Simulation summary

formula	symmetry	case	theory	remark	result
4Hc-TaSe2	P63mc, hexagonal	Sn_{Se} center (site 1 of 4), 1-in-24 replacement	r2SCAN+SOC	-	density of states within about 0.4 eV of the Fermi level 0.553 states/eV per atom
ZrAuZn2	F-43m	Ni substituting for Zn (next to 4 Au and 4 Zn), 1 in 16	BEEF-vdW	-	density of states within about 0.4 eV of the Fermi level 0.311 states/eV per atom
PdNb2S6	C2/m	neutral Pd-on-S antisite (site 2 of 3), 27-atom cell	r2SCAN+rVV10	-	density of states within about 0.4 eV of the Fermi level 0.150 states/eV per atom
tetragonal AgTi2	I4/mmm, tetragonal	Pb_{Ag} center, 1-in-9 replacement	DFT (LDA)	-	density of states within about 0.4 eV of the Fermi level 0.911 states/eV per atom
tetragonal RhBaB	P4/nmm, tetragonal	Pd_{Rh} center, 1-in-8 replacement	DFT-r2SCAN	-	density of states within about 0.4 eV of the Fermi level 0.580 states/eV per atom
tetragonal Pd6VTa	P4/mmm, tetragonal	-	DFT-r2SCAN	-	density of states within about 0.4 eV of the Fermi level 0.419 states/eV per atom; largest spin moment on one atom 2.228 μB
Fe5Al8	I-43m	Cr substituting for Fe (13-fold site), 1 in 10	MS-PBEl	-	density of states within about 0.4 eV of the Fermi level 0.407 states/eV per atom; spin polarisation near the Fermi level -30.41 %; largest spin moment on one atom 2.452 μB
triclinic Ta2Hf5C7	P-1, triclinic	neutral V_{C} center (next to 5 Hf and 1 Ta), cell size N_atoms = 28	OFR2	-	density of states within about 0.4 eV of the Fermi level 0.226 states/eV per atom
AuCu2Sn3	P-3m1	Al substituting for Sn (site 2 of 3), 1 in 18	DFT-r2SCAN	-	density of states within about 0.4 eV of the Fermi level 0.314 states/eV per atom
hexagonal Zn5Sr	P6/mmm, hexagonal	-	DFT-PBEsol	-	density of states within about 0.4 eV of the Fermi level 0.379 states/eV per atom
monoclinic Ir3Ba2O8	C2/m, monoclinic	neutral V_{O} center (site 2 of 3), cell size N_atoms = 26	DFT-PBEsol	doubtful: the average over energy may be far from the value at the Fermi level itself, and can even change the other way	density of states within about 0.4 eV of the Fermi level 0.474 states/eV per atom
Ti2WRu	P4/mmm	-	DFT-r2SCAN	-	density of states within about 0.4 eV of the Fermi level 0.788 states/eV per atom
rhombohedral Cr2Sr3O8	R-3m, rhombohedral	neutral V_{O} center (5-fold site), cell size N_atoms = 26	DFT-PBEsol	-	density of states within about 0.4 eV of the Fermi level 0.306 states/eV per atom; spin polarisation near the Fermi level 98.72 %; net spin moment of the cell 6 μB; largest spin moment on one atom 1.510 μB
BaMg6Ag4	P-6m2	Al substituting for Mg (11-fold site), 1 in 18	DFT-HSE06	-	density of states within about 0.4 eV of the Fermi level 0.465 states/eV per atom
triclinic Co6W3Ta	P1, triclinic	-	DFT-PBEsol	-	density of states within about 0.4 eV of the Fermi level 0.888 states/eV per atom; energy of mixing from Ta2Co3 and W2Co3 in the Fdd2 structure 1.042 meV/atom
Pd2SnSe3	P-3	neutral Pd interstitial, 36-atom cell	mBEEF	-	density of states within about 0.4 eV of the Fermi level 0.480 states/eV per atom
trigonal Si11C	P3m1, trigonal	-	AM05	-	density of states within about 0.4 eV of the Fermi level 0.078 states/eV per atom
monoclinic Al6Ni3NbTa2	Cm, monoclinic	neutral V_{Ni} center (next to 4 Al, 3 Ni and 4 Ta), cell size N_atoms = 36	optB88-vdW	-	density of states within about 0.4 eV of the Fermi level 0.664 states/eV per atom
Sc6RuTe2	P31m	-	v2-sregTM	-	density of states within about 0.4 eV of the Fermi level 0.950 states/eV per atom
hexagonal AlCu3Nb2	P63/mmc, hexagonal	neutral V_{Cu} center, cell size N_atoms = 36	DFT-PBEsol	-	density of states within about 0.4 eV of the Fermi level 1.136 states/eV per atom; spin polarisation near the Fermi level -6.24 %; net spin moment of the cell 2.961 μB; largest spin moment on one atom 0.186 μB
tetragonal ZrCo2Si2	I4/mmm, tetragonal	Au_{Si} center, 1-in-10 replacement	HSE12s	-	density of states within about 0.4 eV of the Fermi level 0.313 states/eV per atom
tetragonal InAuMg2	P4/mmm, tetragonal	neutral V_{Au} center, cell size N_atoms = 32	optB88-vdW	-	density of states within about 0.4 eV of the Fermi level 0.347 states/eV per atom
tetragonal Pd4MgCa2Sb3	P-4m2, tetragonal	neutral V_{Pd} center (site 1 of 3), cell size N_atoms = 30	DFT-PBEsol	-	density of states within about 0.4 eV of the Fermi level 0.474 states/eV per atom
rhombohedral CuSr2Ba	R3m, rhombohedral	K_{Sr} center (site 2 of 2), 1-in-14 replacement	r2SCAN+SOC	-	density of states within about 0.4 eV of the Fermi level 0.998 states/eV per atom
tetragonal In2Pd9La	P4/mmm, tetragonal	-	DFT-HSE06	-	density of states within about 0.4 eV of the Fermi level 0.369 states/eV per atom
CsCl-type AlRu	-	Sb_{Al} center, x_Sb = 12.5%	optB88-vdW	doubtful	density of states within about 0.4 eV of the Fermi level 0.623 states/eV per atom
SrYAl4	F-43m	neutral Sr interstitial, 24-atom cell	DFT-HSE06	-	density of states within about 0.4 eV of the Fermi level 0.356 states/eV per atom
Cd2Pt3Si	R-3m	-	DFT-PBEsol	doubtful: the average over energy may be far from the value at the Fermi level itself, and can even change the other way	density of states within about 0.4 eV of the Fermi level 0.270 states/eV per atom
tetragonal GaNiCoFe	I-4m2, tetragonal	neutral Ni_{Ga} center, cell size N_atoms = 32	DFT-r2SCAN	-	density of states within about 0.4 eV of the Fermi level 0.513 states/eV per atom; spin polarisation near the Fermi level -32.40 %; net spin moment of the cell 36.81 μB; largest spin moment on one atom 2.962 μB
YRh7	Fm-3m	Ru substituting for Rh (next to 12 Rh), 1 in 28	optB88-vdW	-	density of states within about 0.4 eV of the Fermi level 1.037 states/eV per atom
TaSn4Se10	P-3m1	Te substituting for Se (site 2 of 5), 1 in 30	r2SCAN-L	doubtful	density of states within about 0.4 eV of the Fermi level 0.209 states/eV per atom
tetragonal Mg5Si3	I4/mcm, tetragonal	-	DFT (LDA)	-	density of states within about 0.4 eV of the Fermi level 0.329 states/eV per atom